Computed values

When a vacuum-separated HfO2 (001) slab containing 6 cation planes and constructed from the non-centrosymmetric orthorhombic structure (space group Pca2_1) (polar axis along c, 1×2 supercell (52 Å²) with 2 OH⁻ adsorbed on the positive surface and 2 H⁺ on the negative surface, 2 Sm substituting for Hf and 1 oxygen vacancy, dopants in the outermost cation layer of the positive polar surface) is calculated with PBEsol on r2SCAN+rVV10 geometries (remark: the same calculation in r2SCAN+rVV10 missed its lab check; includes a lasting rearrangement of the host; the doped film is only metastable with the dopants in the middle), the segregation energy from the film's middle (negative if favorable) is -0.353 eV per Sm.